Task: estimate the r2SCAN with semicore states result for an In atom (bonded to 6 O at 2.07 to 2.42 Å) in amorphous InGaZnO4 generated with a cooling rate of 270 K/ps (melt-quench model no. 3, without defects) (remark: such values missed their lab check, which had only other elements; a learned potential made the glass).
Answer: ¹¹⁵In C_Q 243 MHz

Task: estimate the r2SCAN result for an In atom (bonded to 6 O; 3.84 Å from the defect) at an O vacancy holding one H (charge +1; as H on metal; the missing O was bonded to 3 In; nearest metals In at 1.9 Å, In at 2.3 Å, In at 2.4 Å, In at 3.4 Å and In at 4.0 Å) in a-In2O3 (remark: such values missed their lab check, which had only other elements; a learned potential made the glass).
Answer: ¹¹⁵In C_Q -193 MHz and asymmetry parameter η of the electric field gradient tensor 0.57

Q: What does HSE06 on r2SCAN geometries give for an In atom (bonded to 5 O; 3.89 Å from the defect) at an O vacancy holding one H (charge +1; as H on metal; the missing O was bonded to 3 In and 1 Ga; nearest metals Ga at 1.9 Å, In at 2.2 Å, In at 2.4 Å, In at 2.5 Å and Ga at 3.4 Å) in amorphous oxide with a metal composition of In:Ga:Zn = 2:1:2 (remark: such values missed their lab check, which had only other elements; a learned potential made the glass)?
A: The ¹¹⁵In C_Q is 283 MHz.

Task: estimate the r2SCAN result for an In atom (bonded to 5 O; 3.80 Å from the defect) at interstitial H (charge -1; as H on metal; nearest metals Zn at 1.8 Å, In at 1.8 Å, In at 2.8 Å, Ga at 2.9 Å and In at 3.0 Å) in amorphous oxide with a metal composition of In:Ga:Zn = 4:1:1 (remark: such values missed their lab check, which had only other elements; a learned potential made the glass; usually not the lowest form at this charge).
Answer: ¹¹⁵In C_Q 317 MHz and asymmetry parameter η of the electric field gradient tensor 0.67

Task: estimate the HSE06 on r2SCAN geometries result for an In atom (bonded to 5 O at 2.11 to 2.22 Å) in amorphous In-Ga-Zn oxide (In:Ga:Zn = 2:1:1) (defect-free, quenched sample 1) (remark: such values missed their lab check, which had only other elements; a learned potential made the glass).
Answer: ¹¹⁵In C_Q 267 MHz